Simulation summary

Within DFT (r2SCAN), Al3Mo5 (space group Imm2) is found to have an electronic DOS in a window of about ±0.2 eV centered on the Fermi energy of 0.672 states/eV per atom.
Within PET-OMat-S (machine-learned potential), HfZr3Ti4Ge4 (space group Amm2) (-3.6% biaxial strain in the (010) plane) is found to have an average volume per atom of 17.1 Å³/atom.
In$_2$ScB$_2$N$_5$ (space group R3m) was studied in hybrid DFT (HSE06), where its average volume per atom equals 11.3 Å³/atom.
Within DFT (LDA), CdSn$_3$S$_4$ (space group Pm-3m) (remark: without LO-TO splitting) is found to have a highest-frequency Γ mode without LO–TO splitting of 171 1/cm.
GaCoLaSi (space group Cmcm) was studied in DFT (r2SCAN), where its E$_{form}$ equals -0.60 eV/atom.
Within WC, ScZrC$_4$ (space group P6/mmm) (remark: doubtful: it includes the strain energy of another functional's geometry) is found to have an E$_{form}$ of 0.49 eV/atom.
Within hybrid DFT (HSE06), HfCr4Al3 (space group P4/mmm) (remark: doubtful: it relaxed to a cell whose proportions differ from the given one's by over 8%) is found to have an E$_{form}$ of -0.04 eV/atom.
reidite (ZrSiO$_4$) was studied in DFT-PBEsol (remark: doubtful), where its average electron effective mass equals 3.45 m_0.
Within DFT (LDA), FeCdRbCsH$_6$ (space group P3m1) (at the lattice parameters of CsRbMgFeH$_6$) is found to have an average electron effective mass of 1.64 m_0.
ordered AgSn$_{0.5}$Ge$_{0.5}$SiP$_3$ (space group P1) (P1 site ordering, fraction of unlike pairs = 57%) was studied in PET-MAD-S 1.6 (machine-learned potential), where its total energy minus that of the P1 configuration in which 71% of pairs are unlike equals -1.247 meV per atom.
Within DFT (r2SCAN), HfGeSi2O8 (space group P3) (-1.6% biaxial strain in the (0001) plane) is found to have a strain component in the direction normal to (0001) of 0.482 %.
PbLiRbF$_6$ (space group P312) was studied in hybrid DFT (HSE06), where its calculated E$_{gap}$ equals 5.79 eV.
Within DFT (r2SCAN), PtIrBaO$_6$ (space group P312) ((0001) biaxial strain, ε = +0.5%) is found to have a maximum local spin moment of 1.362 Bohr magnetons, an elastic strain energy of 0.414 meV per atom and an average in-plane normal stress (+ tensile, − compressive) of 1.033 GPa.
ZnAg$_4$Sr (space group P-6m2) ((0001) biaxial strain, ε = +2%) was studied in DFT (r2SCAN), where its strain component in the direction normal to (0001) equals -1.602 %.
Within hybrid DFT (HSE06), SnCoTiLi (space group F-43m) (remark: without LO-TO splitting) is found to have a highest-frequency Γ mode without LO–TO splitting of 472 1/cm.
GaRhLi$_2$ (space group F-43m) ((001) biaxial strain, ε = -1.2%) was studied in GW (G₀W₀@PBEsol), where its calculated E$_{gap}$ equals 0.00 eV.
Within DFT-PBEsol, InNi$_4$Ce$_2$Si$_3$ (space group P-4m2) is found to have an average volume per atom of 15.9 Å³/atom.
GaNiCo$_2$ (space group P4/mmm) was studied in r2SCAN+SOC, where its electronic DOS in a window of about ±0.2 eV centered on the Fermi energy equals 0.733 states/eV per atom, its maximum local spin moment equals 1.717 Bohr magnetons and its highest atom-resolved orbital moment m$_L$ in absolute value equals 0.069 Bohr magnetons.
CdHg4SeTe4 (space group Imm2) was studied in PET-OMat-S (machine-learned potential), where its average volume per atom equals 35.5 Å³/atom.
SrCaCo4As4 (space group I422) was studied in DFT-PBEsol, where its E$_{form}$ equals -0.38 eV/atom.
MnCu$_4$Si$_2$S$_7$ (space group C2) was studied in DFT-PBEsol, where its E$_{form}$ equals -0.52 eV/atom.
Within hybrid DFT (HSE06), InLuO$_3$ (space group R3c) (remark: doubtful) is found to have a hole effective mass (harmonic mean over directions) of 2.263 m_0.
Bi$_4$GeSe$_3$ (space group P2/c) was studied in SevenNet-0 (machine-learned potential) (remark: doubtful: it relaxed to a cell whose proportions differ from the given one's by over 8%), where its Hill-averaged shear modulus G$_H$ equals 10.97 GPa, its isotropic Young's modulus in the Voigt–Reuss–Hill (VRH) scheme equals 30.72 GPa, its Poisson's ratio ν$_H$ in the Hill approximation equals 0.400, its polycrystalline longitudinal elastic wave velocity v$_l$ equals 2.831 km s⁻¹, its polycrystalline shear wave velocity equals 1.154 km s⁻¹ and its θ$_D$^el equals 126.8 K.
Within DFT (r2SCAN), Bi$_2$CdS$_4$ (space group C2/m) is found to have an average volume per atom of 25.1 Å³/atom.
Ni6ZnIn (space group P-6m2) (no spin) was studied in optPBE-vdW, where its calculated E$_{gap}$ equals 0.00 eV.
Within DFT (r2SCAN), Be$_2$Mg$_2$CsAs$_3$ (space group Pmmm) is found to have a volumetric mass density of 3.784 g/cm³, an average nearest-neighbor distance of 2.597 Å, an a-axis length of 3.981 Å, a cell parameter along the b axis of 4.355 Å, a lattice parameter c of 10.74 Å and a mean bond length between the Be site and its 8 nearest neighbours of 2.750 Å.
VMo$_2$Se$_6$ (space group C2/m) was studied in hybrid DFT (HSE06), where its magnetization M equals 0.12 μB/atom.
HgCl$_2$ (space group Fm-3m) was studied in rVV10 (remark: doubtful: it includes the strain energy of another functional's geometry), where its E$_{form}$ equals -0.52 eV/atom. Experiment gives HgCl2 (Pnma) a formation enthalpy of -0.774 eV/atom (298 K).
Within hybrid DFT (HSE06), YZnIn (space group P63/mmc) (remark: doubtful: it includes the strain energy of another functional's geometry) is found to have an energy difference ΔE with respect to the C2/m phase of -25.94 meV per atom.
ReSnS$_4$ (space group C2/m) was studied in r2SCAN+rVV10, where its average volume per atom equals 21.3 Å³/atom.
Ag$_2$GeS$_2$Te (space group Cmc2$_1$) was studied in DFT (r2SCAN), where its average electron effective mass equals 0.13 m_0.
Within DFT-PBEsol, Al$_2$Ga$_5$P$_4$Sb$_3$ (space group R3m) is found to have an average volume per atom of 23.8 Å³/atom.